First-principles data

## Ga vacancy near the interface of Al2O3 on GaN(0001), in GaN, 0.8 Å from interface 1 (GaN (0001), Ga face, against Al2O3), 3 N + 1 O neighbours
HSE06 results
remark: one site in one model; includes a wider rearrangement of the stack; not converged with the cell's size; a broken-symmetry spin state; this method missed its lab check
effective electron correlation energy, U_eff, of the defect in charge state -1: 0.53 eV

## interstitial H near the Si(110)/SiO2 interface, depth 7.7 Å in Si (interface 1), bonded to 2 Si in charge state +1 and to 1 Si in charge state -1
TASK results
remark: one site in one model; the same calculation in HSE06 missed its lab check
effective electron correlation energy, U_eff, of the defect in charge state 0: -0.22 eV

## an O vacancy near the interface of amorphous Al2O3 on amorphous In3GaZn2O8, 4.2 Å into the amorphous Al2O3 from interface 1, at a site bonded to 3 Al
TASK results
remark: one site in one model; not converged with the cell's size; a lower structure may be missing; the same calculation in HSE06 missed its lab check
effective electron correlation energy, U_eff, of the defect in charge state +1: -0.06 eV

## N vacancy near the interface of Si3N4 on the polar faces of Al0.25Ga0.75N, 4.0 Å inside the a-Si3N4 layer, measured from interface 2 with the N-face (000-1) of Al0.25Ga0.75N, site bonded to 3 Si atoms
r2SCAN results
remark: one site in one model; not converged with the cell's size; the same calculation in HSE06 missed its lab check
effective electron correlation energy, U_eff, of the defect in charge state +2: -0.91 eV